Calculated properties

HSE06 on r²SCAN geometries predicts that an O atom (bonded to 1 Ga and 3 Zn; 3.40 Å from the defect) at an O vacancy (charge 0; the missing O was bonded to 1 Ga and 3 Zn; nearest metals Zn at 1.5 Å, Ga at 1.7 Å, Zn at 2.2 Å, Zn at 2.2 Å and Zn at 3.3 Å) in amorphous Ga-Zn oxide (Ga:Zn = 1:2) (remark: such values missed their lab check; a learned potential made the glass) has a quadrupole coupling C_Q of ¹⁷O of 3.59 MHz.
r2SCAN gives chlorine interstitial defect in a-In-Zn-O, In/Zn = 1/2 (charge -1, as a chloride ion, with Cl bonded to Zn at 2.33 Å, Zn at 2.51 Å, Zn at 2.66 Å) (remark: a learned potential made the glass) a highest harmonic wavenumber of the defect's atoms, with the host held of 265 cm-1 and a Bader charge of that Cl of -0.69 e.
HSE06 gives a Si(Hf)-Si(Hf) pair in polar orthorhombic hafnium dioxide in Pca2_1 (charge -1, spin 1/2, about C1 symmetry, nucleus: O with 3 Hf at 2.07 to 2.12 Å, 2.85 Å from the atom with the most spin) (remark: this charge is never the stable one; the electron may be partly the host's own) a principal ¹⁷O hyperfine value (smallest in size) of -39.4 MHz, a principal ¹⁷O hyperfine value (middle in size) of -39.5 MHz, a principal ¹⁷O hyperfine value (largest in size) of -60.3 MHz and a core-polarization part of the isotropic ¹⁷O hyperfine coupling of 4.93 MHz.
HSE06 on r²SCAN geometries gives an O atom (bonded to 4 Zn; 3.15 Å from the defect) at interstitial H (charge +1; as a hydroxyl; nearest metals Ga at 2.4 Å, Zn at 2.5 Å, Ga at 2.7 Å, Zn at 2.8 Å and In at 2.9 Å) in amorphous In-Ga-Zn oxide (In:Ga:Zn = 1:1:2) (remark: such values missed their lab check; a learned potential made the glass) a quadrupole coupling C_Q of ¹⁷O of -2.11 MHz.
r²SCAN on r²SCAN+rVV10 geometries predicts that intact adsorbed GaMe3 on OH-terminated MgO(111) with a bridging OH density of 13.1 nm⁻² (coverage 1.09 × 10¹⁴ cm⁻²) has a shift of the vacuum level by the adsorbate (relative to the adsorbate-free surface) of 1.61 eV.
HSE06 predicts that the point defect Cr(Al) in aluminium nitride (charge +2, spin 1/2, about Cs symmetry, nucleus: Al with 4 N at 1.87 to 1.98 Å, 3.12 Å from the atom with the most spin) (remark: the isotropic part lacks core polarization) has a principal ²⁷Al hyperfine value (smallest in size) of 3.50 MHz, a principal ²⁷Al hyperfine value (middle in size) of 4.56 MHz and a principal ²⁷Al hyperfine value (largest in size) of 5.71 MHz.
r²SCAN+rVV10 predicts that a single rhodium adatom at an A-type step, with its square microfacet, on Au(111) (remark: the adatom is metastable, as it's lower once it enters or rearranges the surface) has an energy at the step's foot relative to the terrace of -1.079 eV.
ωB97X-D3(BJ) gives the protolysis of Nb(N(CH3)2)5 by CH3OH in the gas phase, giving Nb(N(CH3)2)4(CH3O) and HN(CH3)2 a Nb-N distance (reacting bond in the first reactant) of 2.03 Å, a Nb-N Mayer bond order (reacting bond in the first reactant) of 0.93, a Hirshfeld charge on the Nb in the first reactant of 0.85 e, a H-O distance (reacting bond in the second reactant) of 0.96 Å and a H-O Mayer bond order (reacting bond in the second reactant) of 0.98.
r2SCAN gives a Mg(Si)-V(Si) pair in 4H-carborundum (kk configuration on Si sites, total magnetic moment 0 μ_B for q = 0 and 1 μ_B for q = -1, metastable configuration for q = 0) (remark: the same atoms are lower as another defect; may be a broken-symmetry spin state; this method missed its lab check) a transition level above valence band (0/-1) of 0.42 eV and a transition level below conduction band (0/-1) of 2.19 eV.
PBEsol on rescaled r²SCAN geometries gives decohesion at a (111) layer of silicon atoms substituting for cobalt in cobalt disilicide in Fm-3m (CaF2-prototype structure, sheet of 2.05 Si/nm² or 1 per 4 planar primitive cells, uncharged cell, separation between adjacent atomic planes 1.53 Å apart, Si as the topmost atom on each side) (remark: not checked against measurements) a change in the relaxed work of separation per Si atom (its segregation energy from the crystal to the new surface, negative if it embrittles) of -0.83 eV, a relative change in the relaxed work of separation (from the pure crystal's) of -8.0 % and a relaxed work of separation (both faces together) of 3.15 J/m².
binary-encounter-Bethe (BEB) theory on G0W0 levels//ωB97X-D3(BJ) gives gaseous PtMe3(NH2) (name: amidotrimethylplatinum) (remark: not checked against measurements) an electron-impact ionization rate coefficient (Maxwellian electrons, kT = 2 eV) of 8.4e-16 m³/s, an electron-impact ionization rate coefficient (Maxwellian electrons, kT = 3 eV) of 5.7e-15 m³/s, an electron-impact ionization rate coefficient (Maxwellian electrons, kT = 5 eV) of 3.3e-14 m³/s and an electron-impact ionization rate coefficient (Maxwellian electrons, kT = 10 eV) of 1.6e-13 m³/s.
PBEsol gives P diffusion along the coincidence interface of Rh(111) with N-terminated TiN(111) (matched at 16:13 surface cells, rotated by 13.9°, TiN strained by -0.4% and -0.4%) (remark: the same calculation in r2SCAN missed its lab check; an idealized interface) a migration barrier of the pair of substitutional P and a vacancy on Rh sites (along [-101]) of 0.81 eV and a migration barrier of the pair of substitutional P and a vacancy on Rh sites (along [1-21]) of 0.81 eV.
LAK on r²SCAN geometries predicts that an O atom (bonded to 1 Ga and 3 Zn; 3.29 Å from the defect) at interstitial H (charge -1; as a hydroxyl; nearest metals Zn at 2.5 Å, Ga at 2.5 Å, Zn at 2.5 Å, Ga at 2.7 Å and Zn at 3.0 Å) in a-InGaZnO (In:Ga:Zn = 1:3:6) (remark: such values missed their lab check; a learned potential made the glass; metals trap two of the electrons, and in HSE06 such forms are almost never as stable as charge +1; includes a lasting rearrangement of the glass) has a quadrupole coupling C_Q of ¹⁷O of 2.13 MHz.
r²SCAN-D4/SMD//B3LYP-D4 gives the aqueous cleavage of the Si-O bond of SiH2(SiH3)-OH (a cluster model of silicon) by OH⁻ (explicit solvation by 3 further H2O, 1 mol dm⁻³ etchant, by an associative mechanism) (remark: this method missed its lab check; the change with temperature is unreliable) a log10 of the Eyring rate per bond in s⁻¹ (80 °C, 1 mol/L of etchant) of 5.1.
CCSD(T)//ωB97X-D3(BJ) gives the gas-phase dissociative ionization e⁻ + SnH3(NHtBu) → SnH3⁺ + NHtBu + 2 e⁻ (remark: not checked against measurements) a thermochemical threshold energy at 0 K of 10.58 eV.
r²SCAN on HSE06 geometries predicts that a Ca(Ga)-Li(Ga) pair in gallium mononitride (charge -2, spin 1/2, about Cs symmetry, nucleus: N with 4 Ga at 1.93 to 1.97 Å, 2.91 Å from the atom with the most spin, mean of 2 alike) has a quadrupole coupling eQVzz/h of ¹⁴N of 0.26 MHz and a net spin on the atom (in its Voronoi cell) of 0.034 electrons.